Calculated properties

Within r2SCAN meta-GGA, the (100) surface plane of cubic Bi4Ba3O12 [Im-3m] (outermost layer Ba3O4, subsurface 4 O) is found to have an electron work function of 3.62 eV.

Within r²SCAN+U, a random alloy of CaV0.875Ti0.125O3 [Pnma] is found to have a mean nearest-neighbor V–O bond distance of 1.93 Å and a mean nearest-neighbor Ti–O bond distance of 1.95 Å.

The (101) surface plane of tetragonal AlPt5P [P4/mmm] (outermost layer Pt, subsurface Pt and AlP and, on the other side, outermost layer Pt, subsurface Pt and Pt) was studied in r2SCAN meta-GGA, where its average surface energy of the two slab faces equals 1.88 J m⁻² and its average of the principal surface stresses (mean of both faces, tension positive) equals 1.6 N/m.

A randomly substituted solid solution of Ni1.75Mg0.25V2O7 [P2_1/c] was studied in r²SCAN+U, where its mean nearest-neighbor Ni–O bond distance equals 2.05 Å and its mean nearest-neighbor Mg–O bond distance equals 2.07 Å.